[r²SCAN+D4] O (P42/mnm), at 6 GPa: net magnetic moment μ = 1.0 μ_B/atom
[MGGAC] BaCa2CuSi2O8 (P-3m1, no. 164): net magnetic moment μ = 0.1 μ_B/atom
[TASK] U2Ni2In (P4/mbm, no. 127), +2.4% equibiaxial strain in (001): net magnetic moment μ = 0.9 μ_B/atom
[vdW-DF-cx] NbCrF6 (P4/mmm, no. 123), lattice fixed to that of NbMoF6: net magnetic moment μ = 0.5 μ_B/atom
[r2SCAN] MnFe4Co4Ni (P4mm, no. 99), [110] axis strained uniaxially by -1.5%: net magnetic moment μ = 2.1 μ_B/atom
[rev-vdW-DF2] VTiNbS6 (Cm, no. 8), [010] axis strained uniaxially by -2.25%: net magnetic moment μ = 0.2 μ_B/atom
[OFR2] MnFe11Ir4 (Pm-3m, no. 221): net magnetic moment μ = 2.2 μ_B/atom
[PBEsol] Co3Au3Sn2 (Pm, no. 6), [010] axis strained uniaxially by +1%: net magnetic moment μ = 0.0 μ_B/atom